formula & space group & system & functional & remark & result \\
\hline
SnO$_{2}$ (P42/mnm) at a substitutional H doping level of 8.6×10²⁰/cm³ (1.56% of O positions) & - & neutral dopants on a regular lattice, r2SCAN cell of the dopant-free crystal, SOC off & HSE06 on r2SCAN geometries & this method missed its lab check & calculated doping-induced band gap change between the host-like band edges 0.113 eV \\
gaseous MoO2H2⁺ & - & doublet, rearranged, cation of: dihydridodioxomolybdenum & ωB97X-D3(BJ) & - & stockholder (Hirshfeld) charge on Mo 1.19 e; minimum Hirshfeld charge on a single O atom -0.25 e; most positive Hirshfeld charge on a single O atom -0.17 e; minimum Hirshfeld charge on a single H atom -0.03 e; most positive Hirshfeld charge on a single H atom 0.26 e; Hirshfeld spin population ρ$_{spin}$(Mo) 0.93 \\
the gas-phase reaction [Zr(nPr)4]2 → 2 Zr(nPr)4 & - & - & r2SCAN-D4//PBE0-D3(BJ) & not checked against measurements & 298 K dissociation enthalpy 53.9 kJ/mol \\
SiMe2(NMe2)2 adsorbed on hydroxylated monoclinic ZrO2(-111), with 4.5 bridging OH per nm² & - & coverage 0.75 per nm², intact & ωB97M-V//r2SCAN+rVV10 & not checked against measurements; a bond of the surface opens & energy of adsorption, negative when adsorption is favorable -1.53 eV \\
2H-molybdenum disulfide & P6$_{3}$/mmc & H$_{\mathrm{i}}$-N$_{\mathrm{S}}$ pair, 2H polytype, at the measured lattice, charge 0, C3v symmetry, local vibrational mode: the highest of 5, mainly a stretch of N-H & HSE06 & - & harmonic frequency 3512 cm^-1 \\
MoSe$_{2}$ (2H polytype, P63/mmc) containing 6.7×10²⁰ As atoms per cm³ on 2.08% of its Se lattice sites & - & bulk layered structure, periodically repeated neutral impurities, r2SCAN+rVV10 lattice of the pure host, spin-orbit coupling not included & TASK on r2SCAN+rVV10 geometries & the same calculation in HSE06 missed its lab check & rigid-band optical mass of the undoped host at the same hole density 0.949 m_0; ħω_p (unscreened, undoped host in the RBA, equal hole density) 0.989 eV \\
bare (110)-oriented tungsten surface & - & C atom (bonded to H, 2 C and Ru; one of 5 alike) of intact adsorbed RuCp2, areal coverage of 0.88 per square nanometer & RPBE ΔSCF on r2SCAN+rVV10 geometries & its lab check passed, but had no case like this; partly dissociated, with a bond stretched by over 18% & binding energy E$_{b}$ of the carbon 1s level with respect to the Fermi energy after calibration to one experimental line 284.51 eV \\
In vacancy with 3 added H atoms near the amorphous HfO$_{2}$/amorphous In$_{3}$GaZn$_{2}$O$_{8}$ interface & - & distance from interface 1 into the amorphous In$_{3}$GaZn$_{2}$O$_{8}$: 3.2 Å & r2SCAN & one site in one model; not checked against measurements & DFT reaction energy of passivation against H$_{2}$ molecules, E$_{F}$ at mid-gap in amorphous In$_{3}$GaZn$_{2}$O$_{8}$ (negative values exothermic) -6.05 eV \\
Pb2ZrTiO6 & R3m & Sn on Pb's site, on the 3a site with 9 O neighbours at a mean 2.77 Å & DD-RSH-CAM & - & ε(+2/0) − E$_{v}$ 1.50 eV; E$_{c}$ − ε(+2/0) 2.89 eV \\
monoclinic HfO2 & P21/c & Sn on Hf's site next to interstitial N, charge +2, C1 symmetry & r2SCAN & - & mean N–O distance (defect N to 2 O neighbours) 1.368 Å; total spin moment m$_{spin}$ 1 μB \\
surface decomposition of SiI$_{4}$* to SiI$_{3}$* + I* on the Si termination of tetragonal-phase MoSi$_{2}$(112) & - & - & optB88-vdW//rev-vdW-DF2 & the same calculation in rev-vdW-DF2 missed its lab check; the saddle is mainly another motion than the bond's breaking & transition-state energy relative to the gas-phase reactant -1.56 eV \\
gaseous HfCl4(PMe3) & - & name: tetrachloro(trimethylphosphine)hafnium & ωB97M-V without VV10//ωB97X-D3(BJ) & - & dipole moment 6.50 D \\
the reaction (CH3)3CNH* → (CH3)3CN* + H* on Mo(111) & - & - & optB88-vdW//rev-vdW-DF2 & not checked against measurements & reaction energy at infinite separation of the adsorbed species -0.13 eV \\
CH$_{3}$CH$_{2}$CH$_{2}$CH$_{3}$ on the Al-terminated (110) surface of Al$_{3}$Ti & - & - & optB88-vdW//rev-vdW-DF2 & the same calculation in rev-vdW-DF2 missed its lab check & E$_{ad}$ (negative = bound) -0.43 eV; formation energy with CH$_{4}$(g) and H$_{2}$(g) as reference states 1.53 eV \\
the gas-phase dissociative electron attachment e⁻ + AlMe3(NMe3) → AlMe3⁻ + NMe3 & - & - & ωB97M-V//ωB97X-D3(BJ) & not checked against measurements & minimum energy thermochemically required for the reaction at 0 K 1.37 eV \\
zinc-blende gallium phosphide & - & V$_{\mathrm{Ga}}$-O$_{\mathrm{P}}$ pair, energetically preferred configuration in each charge state & HSE06 & not checked against measurements & ε(0/-1) − E$_{v}$ 0.53 eV; pressure coefficient of ε(0/-1) − E$_{V}$ -12 meV/GPa; pressure coefficient of the depth of the (0/-1) charge transition level below the conduction band edge -8 meV/GPa \\
dissociative electron ionisation of isolated Ni(CO)$_{2}$(NH$_{3}$) (products: Ni(CO)$_{2}$, NH$_{3}$⁺, 2 e⁻) & - & - & PBE0-D3(BJ)//ωB97X-D3(BJ) & not checked against measurements & minimum energy thermochemically required for the reaction at 0 K 10.95 eV \\
parallel-plate capacitor of wurtzite-type Al$_{0.67}$Sc$_{0.33}$N(0001) with both Ir(111) plates grounded & - & thickness 8 cation layers, zigzag-chain ordering of the minority cation, fcc-Ir strained to the film's in-plane lattice, single domain, abrupt interfaces, P pointing from the first layer to the last & r2SCAN+rVV10 & not checked against measurements & polar cation–anion off-centring along the film normal in cation layer 7 0.53 Å; polar cation–anion off-centring along the film normal in cation layer 8 0.55 Å \\
atomic I adsorbed on Si-terminated TiSi(210) (axes b < c < a) & - & - & r2SCAN+rVV10//rev-vdW-DF2 & the same calculation in rev-vdW-DF2 missed its lab check on binding energies & adsorption free energy in the harmonic approximation at 200 °C and 10 Pa -1.72 eV; adsorption free energy in the harmonic approximation at 300 °C and 10 Pa -1.51 eV; adsorption free energy in the harmonic approximation at 400 °C and 10 Pa -1.31 eV \\
Si–N bond-breaking reaction between H3PO4 and Si(NH2)3-NHSi(OH)3 (silicon nitride in the cluster approximation) under aqueous conditions & - & 3 additional explicit H₂O, etchant at 1 mol L⁻¹, associative reaction path & ωB97M-V/SMD//B3LYP-D4 & this method missed its lab check & TS4 Gibbs energy ΔG referenced to the separate reactants at 25 °C (Si–N bond rupture) -31.9 kJ/mol; ΔG of the product complex vs. separated reactants (25 °C) -45.8 kJ/mol \\
otherwise pristine 2×1-reconstructed silicon (001) surface & - & band of the Ge-Cl stretch of Cl bonded to Ge (one mode per cell) at the reacting site before the step Cl* + H* → HCl(g) (at the two atoms of one dimer (Ge-Cl and Ge-H)), simulation cell of 2.4 nm² & rev-vdW-DF2 & not checked against measurements & surface-normal component of the infrared intensity per cell 15 km/mol \\
the aqueous reaction HF + H14OSi9 (SMILES O[Si]12[SiH2][SiH]3[SiH2][SiH]([SiH2][SiH]1[SiH2]3)[SiH2]2) → H15FOSi9 (SMILES O[Si]1(F)[SiH2][SiH]2[SiH2][SiH]([SiH3])[SiH2][SiH]1[SiH2]2) & - & undissociated molecules at 1 mol/L in pure water, no explicit solvent & r2SCAN-D4/SMD//B3LYP-D4 & checked against only a few measurements; the continuum hydrates HF too weakly & reaction Gibbs energy Δ$_{r}$G at 25 °C -100.0 kJ/mol \\
the second transition state in the aqueous cleavage of the Si-O bond of Si(OH)2-O in the ring Si(OH)2O(SiH2O)2 (a cluster model of strained SiO2) by water (helped by H3PO4) & - & 3 further explicit waters, etchant at 1 mol/L, associative path; at this point: H transfer & ωB97M-V/SMD//B3LYP-D4 & - & Wiberg bond order (WBO) of the silicon–oxygen bond to the leaving group 0.69; central Si atomic charge (IAO) 1.87 e; leaving-oxygen IAO charge -1.01 e \\
isolated Ag⁰–I⁰ atom pair & - & unrestricted formalism, lowest electronic state obtained & scalar-relativistic r2SCAN & - & N↑ − N↓ at 0.35 Å separation 0.00; N↑ − N↓ at 0.4 Å separation 0.00; N↑ − N↓ at 0.45 Å separation 0.00; N↑ − N↓ at 0.5 Å separation 2; N↑ − N↓ at 0.6 Å separation 2; N↑ − N↓ at 0.8 Å separation 2 \\
Nb$_{2}$AlC MAX phase & P6$_{3}$/mmc & - & PBEsol & not checked against measurements & Fermi surface area (both spin channels included) 23.1 Å⁻²; ⟨v$_{F}$⟩ 5.70 ×10⁵ m/s; density of states at the Fermi level 0.440 states/(eV atom) \\
isolated Ru⁰–W⁰ atom pair & - & pair potential normalized to the Coulomb repulsion of the bare nuclei, lowest electronic state obtained & scalar-relativistic r2SCAN & not checked against measurements & screening function at an interatomic distance of 0.8 Å 0.0109; screening function at an interatomic distance of 0.9 Å 0.00714; screening function at an interatomic distance of 1 Å 0.00468 \\
V_O near the a-HfO$_{2}$/a-In$_{2}$O$_{3}$ interface & - & 0.5 Å from interface 2 in a-In$_{2}$O$_{3}$, coordinated by 1 Hf and 2 In, E$_{F}$ at the a-In$_{2}$O$_{3}$ VBM, chemical potential referenced to O$_{2}$ molecules & r2SCAN & one site in one model; a nearby site is lower; a lower state of another sort isn't counted; not converged with the cell's size; a lower structure may be missing; not checked against measurements & ΔH$_{f}$ (q = +2) -0.34 eV \\
the gas-phase dissociative ionization e⁻ + SbOCl → SbCl⁺ + O + 2 e⁻ & - & - & ωB97M-V//ωB97X-D3(BJ) & not checked against measurements & minimum energy thermochemically required for the reaction at 0 K 12.69 eV \\
Er-doped, O-deficient tetragonal Hf$_{0.5}$Zr$_{0.5}$O$_{2}$ (P42/nmc) with Er on 6.25% of cation sites and compensating vacancies on 1.56% of O sites & - & cell and ions relaxed to zero stress, single Hf$_{15}$Zr$_{15}$Er$_{2}$O$_{63}$ SQS cell & r2SCAN+rVV10 & - & average Born effective charge of Er 3.97 e; average Born effective charge of Hf 5.28 e; average Born effective charge of Zr 5.39 e; average Born effective charge of O -2.67 e \\
(2×1)-reconstructed Si$_{0.5}$Ge$_{0.5}$(100) surface with each dimer atom terminated by one hydrogen atom & - & etch step F2(g) → F (on a further Si) + F (on the site's own Si), with the surface's Ge-Si (the named bond) parted (the first reaction of F2 near the Si-Ge back bond of (*Ge)2(*GeH)SiH), at a site with one Ge that starts bonded to Si at 2.39, Si at 2.40, Si at 2.44 and Ge at 2.45 Å, 1.22 nm² cell & r2SCAN+rVV10 & its k-points omit Γ, so the gap may be too wide; one random arrangement of the alloy & vacuum-referenced highest occupied eigenvalue of the slab prior to the step -5.06 eV; slab conduction band minimum (CBM) including surface states, relative to vacuum, before reaction -3.38 eV \\
single Cu adatom at an Sn-substituted close-packed step of Cu(100), with every second edge atom replaced by Sn & - & - & r2SCAN+rVV10 & this method missed its lab check on metal adatoms; the added element's arrangement is assumed; one such structure, met by chance & E$_{ads}$ (free-atom reference) after it has entered or rearranged the surface -3.923 eV \\
indium gallium oxide (amorphous, 1 In per 5 Ga) & - & O atom (neighbours Ga at 1.86 Å (which has 5 O), Ga at 1.91 Å (3 O), Ga at 1.95 Å (5 O); 2.29 Å from the defect) at an O vacancy holding one H (charge -1; as H on metal; the missing O was bonded to 3 Ga; nearest metals Ga at 1.9 Å, Ga at 2.0 Å, Ga at 2.6 Å, Ga at 3.2 Å and Ga at 3.4 Å) & HSE06 ΔSCF on r2SCAN geometries & not checked against measurements; a learned potential made the glass; metals trap two of the electrons, and in HSE06 such forms are almost never as stable as charge +1; without the cell's charged background, about 0.2 eV higher per unit of positive charge & oxygen 1s core-level binding energy minus its mean value in the film without defects -0.95 eV \\